Computed values

formula & space group & theory & remark & electron effective mass m* [m_0] \\
\hline
ZrTiCl8 & P2 & r2SCAN meta-GGA & doubtful & 5.77 \\
In2GaAsP2 & Cc & PBE+D3 & - & 0.05 \\
Sc2AlInN4 & Cm & DFT (PBE) & - & 0.53 \\
YGaAlN3 & Cm & optB88-vdW & - & 0.24 \\